Simulation summary

Crystal & Symmetry & System & Method & Remark & A_iso(¹⁷⁷Hf) [MHz] & ¹⁷⁷Hf anisotropic hyperfine parameter b (A∥ = a + 2b) [MHz] \\
\hline
o-hafnium(IV) oxide & Pca21, #29 & lanthanum-on-hafnium substitution, charge 0, spin 1/2, about C1 symmetry, nucleus: Hf with 7 O at 2.04 to 2.25 Å, 3.13 Å from the atom with the most spin & PBEsol on HSE06 geometries & a lower, rearranged state exists; the electron may be partly the host's own; the isotropic part lacks core polarization & -6.33 & -0.25 \\